* GdCrRu4Si3 (space group P4/nmm): r²SCAN D_calc 8.60 g/cm³, energy above the convex hull of competing phases 41 meV per atom, atomisation energy per atom 5.90 eV per atom, density of states at the Fermi energy 0.66 per eV per atom
* orthorhombic AgBH4O4 (space group Pba2, orthorhombic): r2SCAN+rVV10 D_calc 3.83 g/cm³, energy above the convex hull of competing phases 13 meV per atom, atomisation energy per atom 4.34 eV per atom
* monoclinic CoKO2 (space group P2_1/c, monoclinic): r2SCAN+U D_calc 3.31 g/cm³, energy above the convex hull of competing phases 44 meV per atom [measured: CoKO2 (tetragonal, P4/nmm): density 3.65 g/cm³ (powder, directly measured, not X-ray density)]
* rhombohedral K9Sb7Y4 (space group R3m, rhombohedral): r²SCAN D_calc 2.99 g/cm³, energy above the convex hull of competing phases 216 meV per atom, atomisation energy per atom 2.78 eV per atom
* cubic LiMg2Tl (space group Fm-3m, cubic): GGA-PBE D_calc 5.03 g/cm³, energy above the convex hull of competing phases 17 meV per atom, atomisation energy per atom 1.76 eV per atom, density of states at the Fermi energy 0.31 per eV per atom
* trigonal Ga2I6Li3 (space group P-31m, trigonal): r2SCAN+rVV10 D_calc 3.99 g/cm³, energy above the convex hull of competing phases 51 meV per atom, atomisation energy per atom 2.71 eV per atom
* NaCo4O8 (space group I4/m): r²SCAN D_calc 5.25 g/cm³, energy above the convex hull of competing phases -33 meV per atom, atomisation energy per atom 4.62 eV per atom, density of states at the Fermi energy 0.20 per eV per atom
* hexagonal IrPb (space group P6/mmm, hexagonal): r²SCAN D_calc 15.52 g/cm³, atomisation energy per atom 4.71 eV per atom, density of states at the Fermi energy 0.29 per eV per atom
* IrTe2Cl (space group P21/m): r2SCAN+rVV10 D_calc 7.55 g/cm³, energy above the convex hull of competing phases 151 meV per atom, atomisation energy per atom 3.88 eV per atom
* Mn (space group Im-3m): r²SCAN D_calc 6.11 g/cm³, atomisation energy per atom 3.23 eV per atom, density of states at the Fermi energy 0.706 per eV per atom [measured: density 6.3 g/cm³ (δ (bcc), high-temperature phase, listed under 20 C); Mn (cubic): cohesive energy 2.92 eV per atom]
* cubic Lu2MgS4 (space group Fd-3m, cubic): r²SCAN D_calc 5.09 g/cm³, energy above the convex hull of competing phases -13 meV per atom, atomisation energy per atom 5.32 eV per atom
* orthorhombic Os2Sc3Si3 (space group Cmcm, orthorhombic): r²SCAN D_calc 7.37 g/cm³, energy above the convex hull of competing phases 9 meV per atom, atomisation energy per atom 6.17 eV per atom, density of states at the Fermi energy 0.35 per eV per atom
* tetragonal CaLi2Se4Si (space group I-42m, tetragonal): r2SCAN+rVV10 D_calc 3.73 g/cm³, energy above the convex hull of competing phases 7 meV per atom, atomisation energy per atom 3.96 eV per atom
* As2TeSe2 (space group C2): r2SCAN+D4 D_calc 4.78 g/cm³, energy above the convex hull of competing phases 47 meV per atom
* hexagonal B2Os3Sc (space group P6/mmm, hexagonal): r²SCAN D_calc 13.76 g/cm³, energy above the convex hull of competing phases 153 meV per atom, atomisation energy per atom 7.13 eV per atom, density of states at the Fermi energy 0.45 per eV per atom
* orthorhombic CuKSb2Se3Te (space group Cmcm, orthorhombic): r2SCAN+rVV10 D_calc 5.43 g/cm³, atomisation energy per atom 3.09 eV per atom, density of states at the Fermi energy 0.037 per eV per atom
* orthorhombic YZn3 (space group Pnma, orthorhombic): GGA-PBE D_calc 6.39 g/cm³, energy above the convex hull of competing phases -6 meV per atom, atomisation energy per atom 2.25 eV per atom, density of states at the Fermi energy 0.47 per eV per atom
* triclinic Al5Cr3O12 (space group P1, triclinic): r2SCAN+U D_calc 4.46 g/cm³, energy above the convex hull of competing phases 18 meV per atom
* orthorhombic Br5Fe3O2 (space group Imm2, orthorhombic): PBE+U D_calc 3.07 g/cm³
* L12 Fe3Ga: r²SCAN D_calc 8.15 g/cm³, energy above the convex hull of competing phases -26 meV per atom, atomisation energy per atom 4.33 eV per atom, density of states at the Fermi energy 0.39 per eV per atom
* Re3O5Cl8 (space group C2): r2SCAN+rVV10 D_calc 4.70 g/cm³, energy above the convex hull of competing phases 35 meV per atom, atomisation energy per atom 4.26 eV per atom, density of states at the Fermi energy 0.17 per eV per atom
* CaZnAl (space group P-6m2): r²SCAN D_calc 3.35 g/cm³, energy above the convex hull of competing phases 30 meV per atom, atomisation energy per atom 2.69 eV per atom, density of states at the Fermi energy 0.37 per eV per atom
* cubic NPtTi3 (space group Pm-3m, cubic): r²SCAN D_calc 8.62 g/cm³, atomisation energy per atom 6.24 eV per atom, density of states at the Fermi energy 0.45 per eV per atom
* trigonal CTi3 (space group P-3m1, trigonal): GGA-PBE D_calc 4.49 g/cm³, energy above the convex hull of competing phases 58 meV per atom, atomisation energy per atom 6.37 eV per atom, density of states at the Fermi energy 0.83 per eV per atom